DFT results

formula; symmetry; method; remark; formation energy [eV/atom]; measured
alpha-magnesium sulphate; -; HSE; doubtful: it includes the strain energy of another functional's geometry; -2.1; formation enthalpy = -1284.9 kJ/mol, or -2.2195 eV/atom (298 K)
KRhS2; R-3m; r²SCAN; -; -0.9; -
CdPb₃SSeTe₂; Cm, monoclinic; LDA; -; -0.4; -
CaZnAl; C2/m; r2SCAN+SOC; -; -0.3; -
Au5Ni; P4/mmm; r²SCAN; -; 0.0; -
intermetallic AgCo₄Sn; F4̄3m, cubic; GGA-PBEsol; -; 0.2; -
Pd3Cu2In; P-6m2; HSE; doubtful: it includes the strain energy of another functional's geometry; 0.0; -
intermetallic Au₆CdAg; Cmmm, orthorhombic; r²SCAN; -; -0.1; -
rubidium potassium niobium oxide Rb₂KNbO₄; I4̄2m, tetragonal; LDA; doubtful: it includes the strain energy of another functional's geometry; -2.4; -
Rh5Pd; P4/mmm; HSE; doubtful: it includes the strain energy of another functional's geometry; 0.0; -
B3 beryllium sulphide; -; RPA@r2SCAN; -; -1.4; formation enthalpy = -56 kcal/mol, or -1.21 eV/atom (zincblende, 298.15 K, solution calorimetry)
CdGe₂MgP₄; I4̄, tetragonal; PET-OMAD-S (machine-learned potential); -; -0.2; -
TiV3C2N2; I4/mmm; r2SCAN-L; doubtful: it includes the strain energy of another functional's geometry; -1.0; -
PdAg; Fd-3m; BEEF-vdW; -; -0.1; -
In₂S₂SnTe₂; R3m, rhombohedral; optB88-vdW; -; -0.5; -
indium gallium aluminum arsenide In₄Ga₃AlAs₈; P4̄m2, tetragonal; r²SCAN; -; -0.4; -
Cs2PbBr4; C2/m; r2SCAN+rVV10; -; -1.8; -
intermetallic Sr₂Ag₈ZnHg; P6̄m2, hexagonal; GGA-PBEsol; -; -0.2; -
intermetallic TiTa₂Mn; P4/mmm, tetragonal; HSE; -; 0.2; -
Cd₃HgS₃Te; Cm, monoclinic; SOGGA11; -; -0.5; -
zinc tungsten fluoride ZnWF₆; R3̄, rhombohedral; r²SCAN; -; -2.4; -
Ca5As5P3; Cm; LDA; -; -0.9; -
AuSeH; P-1; HSE06+D3(BJ); -; 0.1; -
calcium cadmium oxide CaCd₃O₄; Pm3̄m, cubic; MACE-MPA-0 (machine-learned potential); -; -1.7; -
intermetallic Ta₃NbW₂Cu₂; Pmm2, orthorhombic; OFR2; doubtful: it includes the strain energy of another functional's geometry; 0.0; -
Li2Ba2ZrS5; C2/m; PET-OMat-S (machine-learned potential); -; -1.7; -
Pt3Ge2; Cmcm; PET-OMat-S (machine-learned potential); -; -0.4; -
Ca2AuZn3; R-3m; HSE; -; -0.4; -
intermetallic Fe₂Pt; Cmmm, orthorhombic; MACE-MPA-0 (machine-learned potential); -; -0.1; -
lutetium bismuth oxide LuBiO₃; R3c, rhombohedral; MACE-MPA-0 (machine-learned potential); -; -2.6; -
Bi3ScSe3Te3; R3m; optPBE-vdW; -; -0.6; -
Al₂As₂InSb; Cm, monoclinic; r2SCAN+SOC; -; -0.4; -